{"formula": "trigonal Sr3Mg2Au4Ga2", "sg": "P-3m1, no. 164", "case": "neutral Au vacancy defect (Vac_Au) (4-fold site), supercell size: 33 atoms", "xc": "r2SCAN+D3(BJ)+SOC", "density of states within about 0.4 eV of the Fermi energy [states/eV per atom]": 0.513}
{"formula": "Pb4SO7", "sg": "R3", "xc": "OFR2", "remark": "doubtful: the average over energy may be far from the value at the Fermi level itself, and can even change the other way", "density of states within about 0.4 eV of the Fermi energy [states/eV per atom]": 0.467}
{"formula": "tetragonal VCuGa2", "sg": "P4/mmm, no. 123", "case": "neutral antisite Ga on the vanadium sublattice (Ga_V), supercell size: 32 atoms", "xc": "r2SCAN+SOC", "density of states within about 0.4 eV of the Fermi energy [states/eV per atom]": 0.429}
{"formula": "BaSrTiRuO6", "sg": "F-43m", "xc": "HSE", "density of states within about 0.4 eV of the Fermi energy [states/eV per atom]": 0.174, "spin polarisation near the Fermi level [%]": -100, "maximum site-projected spin moment [Bohr magnetons]": 1.299}
{"formula": "CrNi14Ga", "sg": "P4/mmm", "xc": "mBEEF", "density of states within about 0.4 eV of the Fermi energy [states/eV per atom]": 1.016, "spin polarisation near the Fermi level [%]": -42.26, "maximum site-projected spin moment [Bohr magnetons]": 2.969}
{"formula": "monoclinic Ta4CrMo5C4N6", "sg": "Cm, no. 8", "case": "intermediate pair", "xc": "GGA-PBEsol", "density of states within about 0.4 eV of the Fermi energy [states/eV per atom]": 0.260, "spin polarisation near the Fermi level [%]": 9.10, "net spin magnetic moment per cell [Bohr magnetons]": 0.458, "maximum site-projected spin moment [Bohr magnetons]": 0.521}
{"formula": "cubic Ti3AuH3", "sg": "Pm-3n, no. 223", "case": "neutral antisite Ti on the Au sublattice (Ti_Au), supercell size: 28 atoms", "xc": "r2SCAN+SOC", "density of states within about 0.4 eV of the Fermi energy [states/eV per atom]": 0.467}
{"formula": "rhombohedral Eu2PI", "sg": "R-3m, no. 166", "case": "neutral I vacancy defect (Vac_I), supercell size: 28 atoms", "xc": "r²SCAN", "remark": "doubtful: the average over energy may be far from the value at the Fermi level itself, and can even change the other way", "density of states within about 0.4 eV of the Fermi energy [states/eV per atom]": 3.571}
{"formula": "L12 TiAl3", "sg": "Pm-3m", "case": "Ru substituting for Ti, 25% Ru", "xc": "WC", "density of states within about 0.4 eV of the Fermi energy [states/eV per atom]": 0.522}
{"formula": "cubic Cs2OsCl6", "sg": "Fm-3m, no. 225", "case": "neutral Cl vacancy defect (Vac_Cl), supercell size: 36 atoms", "xc": "GGA-PBEsol", "density of states within about 0.4 eV of the Fermi energy [states/eV per atom]": 0.499, "spin polarisation near the Fermi level [%]": -80.71, "net spin magnetic moment per cell [Bohr magnetons]": 7.001, "maximum site-projected spin moment [Bohr magnetons]": 1.322}
{"formula": "hexagonal La3TiSb5", "sg": "P63/mcm, no. 193", "case": "Hf substitutional on Ti (Hf_Ti), 1 out of 4", "xc": "GGA-PBEsol", "remark": "doubtful", "density of states within about 0.4 eV of the Fermi energy [states/eV per atom]": 0.365}
{"formula": "Ni6AgIn4Bi", "sg": "Imm2", "case": "Co substituting for Ni (site 1 of 2), 1 in 18", "xc": "vdW-DF3-opt1", "density of states within about 0.4 eV of the Fermi energy [states/eV per atom]": 0.600}
{"formula": "hexagonal V4C3Si", "sg": "P63/mmc, no. 194", "case": "Ta substitutional on vanadium (Ta_V) (6-fold site), 4.17% Ta-doped", "xc": "GGA-PBEsol", "density of states within about 0.4 eV of the Fermi energy [states/eV per atom]": 0.612}
{"formula": "NbWCo4", "sg": "P-3m1", "case": "Ti substituting for Nb, 1 in 6", "xc": "GGA-PBEsol", "density of states within about 0.4 eV of the Fermi energy [states/eV per atom]": 1.493}
{"formula": "rhombohedral Sr2RuGa", "sg": "R3m, no. 160", "case": "Al substitutional on Ga (Al_Ga), 14.3% Al-doped", "xc": "r²SCAN", "density of states within about 0.4 eV of the Fermi energy [states/eV per atom]": 0.648}
{"formula": "cubic ScAuCuGa", "sg": "F-43m, no. 216", "case": "Pd substitutional on Cu (Pd_Cu), 1 out of 8", "xc": "HSE", "density of states within about 0.4 eV of the Fermi energy [states/eV per atom]": 0.297}
{"formula": "tetragonal ordered Hf2In0.5Ga0.5", "sg": "P4/mcc, no. 124", "case": "neutral Hf vacancy defect (Vac_Hf), supercell size: 24 atoms", "xc": "OFR2", "density of states within about 0.4 eV of the Fermi energy [states/eV per atom]": 0.903}
{"formula": "tetragonal AuHf", "sg": "P4/nmm, no. 129", "case": "neutral H interstitial defect (H_i), supercell size: 32 atoms", "xc": "r²SCAN", "density of states within about 0.4 eV of the Fermi energy [states/eV per atom]": 0.427}
{"formula": "tetragonal Ca2Pt3AlGe4", "sg": "P-4m2, no. 115", "case": "neutral Pt vacancy defect (Vac_Pt) (8-fold site), supercell size: 30 atoms", "xc": "GGA-PBEsol", "density of states within about 0.4 eV of the Fermi energy [states/eV per atom]": 0.403}
{"formula": "triclinic IrTe2", "case": "As substitutional on Te (As_Te) (site 3 of 5), 1 out of 30", "xc": "r²SCAN", "density of states within about 0.4 eV of the Fermi energy [states/eV per atom]": 0.412}
{"formula": "tetragonal Nb2CoIr5", "sg": "I4/mmm, no. 139", "xc": "HSE", "density of states within about 0.4 eV of the Fermi energy [states/eV per atom]": 0.281, "ΔE_mix vs. Pm-3m NbIr3 and Pm-3m NbCo3 [meV atom⁻¹]": 11.93}
{"formula": "cubic Au", "sg": "Im-3m, no. 229", "case": "substitutional Ni dopant (Ni_Au), 1.85% Ni-doped", "xc": "HSE", "density of states within about 0.4 eV of the Fermi energy [states/eV per atom]": 0.268}
{"formula": "Mn3Fe4", "sg": "R3", "case": "Cu substituting for Fe (site 2 of 2), 1 in 20", "xc": "GGA-PBEsol", "remark": "doubtful", "density of states within about 0.4 eV of the Fermi energy [states/eV per atom]": 1.307, "spin polarisation near the Fermi level [%]": 25.34, "net spin magnetic moment per cell [Bohr magnetons]": 45.13, "maximum site-projected spin moment [Bohr magnetons]": 2.138}
{"formula": "rhombohedral V3CoGaSe8", "sg": "R3m, no. 160", "case": "As substitutional on Se (As_Se) (next to 1 Ga and 3 V), 1 out of 16", "xc": "MS-PBEl", "remark": "doubtful: the average over energy may be far from the value at the Fermi level itself, and can even change the other way", "density of states within about 0.4 eV of the Fermi energy [states/eV per atom]": 0.270, "spin polarisation near the Fermi level [%]": 57.12}
{"formula": "rhombohedral Hf5Al2N3", "sg": "R-3m, no. 166", "case": "Co substitutional on Al (Co_Al), 1 out of 8", "xc": "GGA-PBEsol", "density of states within about 0.4 eV of the Fermi energy [states/eV per atom]": 0.392, "spin polarisation near the Fermi level [%]": 0.03, "net spin magnetic moment per cell [Bohr magnetons]": 1.398, "maximum site-projected spin moment [Bohr magnetons]": 1.086}
{"formula": "tetragonal Au3Ag2", "sg": "P4/m, no. 83", "case": "neutral Au vacancy defect (Vac_Au) (next to 8 Ag and 4 Au), supercell size: 30 atoms", "xc": "r²SCAN", "density of states within about 0.4 eV of the Fermi energy [states/eV per atom]": 0.257}
{"formula": "triclinic Ti5Ni4P4", "sg": "P-1, no. 2", "xc": "HSE", "density of states within about 0.4 eV of the Fermi energy [states/eV per atom]": 0.481}
{"formula": "Pt2CuZn", "sg": "R-3m", "case": "neutral Cu vacancy, 36-atom cell", "xc": "r²SCAN", "density of states within about 0.4 eV of the Fermi energy [states/eV per atom]": 0.457}
{"formula": "rhombohedral Fe6CoNi", "sg": "R-3m, no. 166", "case": "neutral antisite Co on the Fe sublattice (Co_Fe) (next to 8 Fe), supercell size: 32 atoms", "xc": "GGA-PBEsol", "density of states within about 0.4 eV of the Fermi energy [states/eV per atom]": 0.899, "spin polarisation near the Fermi level [%]": -33.61, "net spin magnetic moment per cell [Bohr magnetons]": 70.46, "maximum site-projected spin moment [Bohr magnetons]": 2.696}
{"formula": "orthorhombic Zr2IrPtSi2", "sg": "Pmn21, no. 31", "xc": "SCAN+rVV10", "density of states within about 0.4 eV of the Fermi energy [states/eV per atom]": 0.449}
{"formula": "tetragonal CaNiAsN", "sg": "P4/nmm, no. 129", "case": "Sr substitutional on Ca (Sr_Ca), 1 out of 8", "xc": "r²SCAN", "density of states within about 0.4 eV of the Fermi energy [states/eV per atom]": 0.371}
{"formula": "tetragonal Rh14CuAl", "sg": "P4/mmm, no. 123", "case": "neutral Rh vacancy defect (Vac_Rh) (site 5 of 5), supercell size: 32 atoms", "xc": "r2SCAN+D3(BJ)", "density of states within about 0.4 eV of the Fermi energy [states/eV per atom]": 1.262}